Formula & Symmetry & Case & Functional & Remark & Result \\
\hline
ZrRu₂N & P4/nmm, tetragonal & cell parameters taken from ZrNb₂N & PBEsol+SOC & - & DOS within ~0.2 eV of E_F 1.031 states/eV per atom; maximum spin magnetic moment on a single atom 0.433 μ_B; largest single-atom μ_orb (magnitude) 0.034 μ_B \\
Cr₂Co₃ & I4/mmm, tetragonal & under 10 GPa & r²SCAN & - & DOS within ~0.2 eV of E_F 0.967 states/eV per atom \\
MoAg & R3̄m, rhombohedral & - & WC & - & DOS within ~0.2 eV of E_F 0.767 states/eV per atom; average Fermi velocity 5.835 10⁵ m/s \\
La₂NiAlO₆ & R3̄, rhombohedral & - & TASK & - & DOS within ~0.2 eV of E_F 0.304 states/eV per atom; spin polarization ratio near the Fermi energy 100 %; maximum spin magnetic moment on a single atom 0.956 μ_B \\
Pt₃Se₄Te₂ & Cm, monoclinic & under 6 GPa & rev-vdW-DF2 & - & DOS within ~0.2 eV of E_F 0.341 states/eV per atom \\
RuMo₅Cu₂ & P6̄m2, hexagonal & - & HSE06 & - & DOS within ~0.2 eV of E_F 0.684 states/eV per atom \\
CoNi2Sn & P4/mmm & - & r²SCAN & - & DOS within ~0.2 eV of E_F 0.497 states/eV per atom; average Fermi velocity 2.589 10⁵ m/s; spin polarization ratio near the Fermi energy -48.66 %; maximum spin magnetic moment on a single atom 1.071 μ_B \\
TiV₂CrC₄ & R3m, rhombohedral & +1.5% isotropic strain within the (0001) plane & r²SCAN & - & DOS within ~0.2 eV of E_F 0.563 states/eV per atom; strain-induced change in total energy 8.125 meV per atom; mean in-plane stress σ_∥ (positive = tensile) 9.058 GPa \\
Fe₃Co₄Ge & P4/mmm, tetragonal & - & TM & - & DOS within ~0.2 eV of E_F 0.621 states/eV per atom; spin polarization ratio near the Fermi energy -45.13 %; maximum spin magnetic moment on a single atom 2.850 μ_B \\
Ga₂Al₂BSb₅ & R3m, rhombohedral & - & SCAN & - & DOS within ~0.2 eV of E_F 0.031 states/eV per atom \\
V₂Sn & I4/mmm, tetragonal & ε_biax = +4.5% in the (001) plane, all other strains zero & PBEsol & - & DOS within ~0.2 eV of E_F 0.721 states/eV per atom; average Fermi velocity 3.038 10⁵ m/s; strain-induced change in total energy 64.22 meV per atom; mean in-plane stress σ_∥ (positive = tensile) 13.52 GPa \\
Nb6MnMg & Pm-3 & -1.6% uniaxial strain along [111] & r2SCAN+SOC & doubtful: the average over energy may be far from the value at the Fermi level itself, and can even change the other way & DOS within ~0.2 eV of E_F 0.707 states/eV per atom \\